Formula  Space group  Case  Method  Remark  Result
Zr3PtAl3  #63  -  r²SCAN  -  avg. Bader charge (Pt) -3.18 e; avg. Bader charge (Al) -0.16 e
Na3Gd(CO3)3  #40  at 300 K  r²SCAN  -  lattice thermal conductivity along the a axis 1.3 W m-1 K-1; LTC along the b-axis 1.2 W m-1 K-1; phonon thermal conductivity parallel to c 1.1 W m-1 K-1
B-Nb2O5  C2/c  Cl on O's site, site 8f at 0.11 0.45 0.97, in the growth that favours it most  r2SCAN with HSE06 band edges  further charges may be stable  defect formation energy ΔHD,q (q = +1, EF = EV) -2.01 eV; defect formation energy ΔHD,q (q = 0, EF = EV) 1.51 eV
Y2IrSn2  #12  -  r²SCAN  -  electric field gradient (EFG) Vzz at iridium nuclei 13.7 ×10²¹ V/m²; asymmetry parameter η of the Ir EFG tensor 0.70; size of the Ir NMR quadrupolar coupling CQ 270 MHz; position of the highest-frequency peak in the iridium NQR spectrum 146 MHz